Calculated properties

harmonic transition-state theory on optB88-vdW//rev-vdW-DF2 gives the reaction NiCp(NO)* → Ni(cyclo[CCHCHCHCH])(NO)* + H* on Si-terminated NiSi2(111) precovered with 7.8 Cl per nm² (1.15 nm² cell) (remark: the same calculation in rev-vdW-DF2 missed its lab check on clean surfaces' barriers; an adsorbed state may be short-lived; the surface itself rearranges; the layer rearranges into a higher form than its reference, and a lower one may exist; may be too fast, as any rise to the separated fragments isn't counted) a log10 of the forward rate coefficient in s⁻¹ at 200 °C of -11.8, a log10 of the forward rate coefficient in s⁻¹ at 300 °C of -7.7 and a log10 of the forward rate coefficient in s⁻¹ at 400 °C of -4.8.

r2SCAN meta-GGA gives a Zn atom (bonded to 4 O; to 5 O without the defect; 2.76 Å from the defect) at interstitial H (charge -1; as a hydroxyl; nearest metals Zn at 2.6 Å, Zn at 2.6 Å, Zn at 2.6 Å, Ga at 2.6 Å and Zn at 2.8 Å) in a-In–Ga–Zn–O with cation ratio In:Ga:Zn = 1:3:6 (remark: not checked against measurements; a learned potential made the glass; it may ionize in a larger cell; metals trap two of the electrons, and in HSE06 such forms are almost never as stable as charge +1; includes a lasting rearrangement of the glass; without the cell's charged background, about 0.2 eV higher per unit of positive charge; with the core hole its sign may differ) a ΔE_B(Zn 1s, initial state) with respect to the pristine-film Zn average of 0.70 eV and an initial-state Zn 1s core-level binding energy shift relative to the same atom in the defect-free structure of 0.50 eV.

r²SCAN+rVV10//rev-vdW-DF2 gives Cl adsorbed on the Si-terminated (112) surface of tetragonal WSi2 with 18.5 preadsorbed W atoms per nm² (surface cell area 1.24 nm²) (remark: the same calculation in rev-vdW-DF2 missed its lab check on clean surfaces; the layer is metastable) a binding energy to the surface (negative if bound) of -5.31 eV and a change in adsorption energy relative to the clean surface (positive = weaker binding) of -1.38 eV.

ωB97M-V/SMD//B3LYP-D4 with 12 explicit outer waters gives the aqueous equilibrium [Cu(H2O)6]²⁺ + C6H8N3O2⁻ ⇌ [Cu(C6H8N3O2)(H2O)4]⁺ + 2 H2O (ligand, in any protonation state: L-histidinate) (remark: this method missed its lab check; the method's mean absolute error on like measurements is 2.5 log units) a log K for binding at 25 °C of 15.4 and a ΔG° of reaction at 25 °C of -88.1 kJ/mol.

RPBE ΔSCF on r²SCAN+rVV10 geometries gives an O atom (in C5HF6O2; bonded to C, and to 3 Ta of the surface; one of 2 alike) of reacted hexafluoroacetylacetone (enol) (split into C5HF6O2 (on Ta) and H (on Ta)) on bare θ-TaN(0001), ending in Ta (θ = 1.12 nm⁻²) (remark: not checked against measurements; the surface is metastable, as it has a lower form; other products may be lower) a core-level O 1s binding-energy shift (relative to O bonded to C in gaseous Hhfac, after adding the adsorbate-free surface's work function) of -1.19 eV.

RPBE//rev-vdW-DF2 gives Al(CH3)2Cl adsorbed on Al-terminated Al3Ti(110) precovered with 8.6 Br per nm² (surface cell area 1.4 nm²) (remark: the same calculation in rev-vdW-DF2 missed its lab check on clean surfaces; the surface itself rearranges; the layer rearranges into a lower form than its reference; may include a further rebuilding of the surface) a binding energy to the surface (negative if bound) of 0.36 eV.

PBEsol ΔSCF on r²SCAN+rVV10 geometries predicts that a surface Y atom (bonded to 5 O, and to 2 O of the adsorbate; 1.4 Å below the adsorbate-free surface's top heavy atom) beside reacted acetylacetone (enol) (split into C5H7O2 (on Y) and H (on O)) on bixbyite (Ia-3) Y2O3 with a hydroxylated (111) face carrying bridging OH at an areal density of 3.1 nm⁻² (θ = 0.52 nm⁻²) (remark: its lab check passed, but had no case like this; its calibration, in a metal, may not carry over; other products may be lower; less sure for a transition metal in a compound) has an E_B(Y 3d5/2) (adsorbate-free surface E_vac = 0, calibrated to one experimental line) of 160.46 eV.

harmonic transition-state theory on optB88-vdW//rev-vdW-DF2 predicts that the reaction Al(CH3)2* + ZrBr4* → Al(CH3)2Br* + ZrBr3* on Al-terminated D023-ZrAl3(110) (remark: the same calculation in rev-vdW-DF2 missed its lab check on barriers) has a log10 of the site-normalized forward rate constant in s⁻¹ at unit coverages, 200 °C of 5.9, a log10 of the site-normalized forward rate constant in s⁻¹ at unit coverages, 300 °C of 7.0, a log10 of the site-normalized forward rate constant in s⁻¹ at unit coverages, 400 °C of 7.8 and a log10 of the backward rate constant in site⁻¹ s⁻¹ at 300 °C and unit coverages of 9.7.

optB88-vdW//rev-vdW-DF2 gives breakdown of CH3C already adsorbed on Al-terminated NiAl(100) into CH3* and adsorbed C (remark: not checked against measurements) a reaction energy E_rxn, non-interacting separate adsorbates of -0.65 eV.

r²SCAN+rVV10 gives a single Pt adatom on free-standing pristine monolayer 1H-WSe2 under 2% biaxial tensile strain (remark: not checked against measurements; the top is a crossing of two electronic states) a penetration barrier through the sheet from the landing site of 1.75 eV.

HSE06 on r²SCAN+rVV10 geometries gives polar orthorhombic (Pca21) ZrO2 with Ga on 12.5% of the cation sites and compensating vacancies on 3.12% of the O sites (clamped to the polar phase's (111) plane at 0% biaxial strain, in its own lowest orientation, one quasi-random Zr28Ga4O62 cell) (remark: not checked against measurements; the best-oriented polar phase is strongly distorted) a calculated E_g (counting any defect levels) of 5.39 eV.

DD-PBE0 on HSE06 geometries gives a defect pair of a Sb-for-Sn substitution and an Al-for-Sn substitution (Sb_Sn–Al_Sn) in tetragonal rutile SnO2 (charge +1, spin 1/2, about C1 symmetry, nucleus: Al with 6 O at 1.85 to 2.12 Å, part of the defect, 2.12 Å from the atom with the most spin) a ²⁷Al nuclear quadrupole coupling constant (NQCC) of -3.68 MHz and a N↑ − N↓ in the atom's Voronoi cell of -0.007 electrons.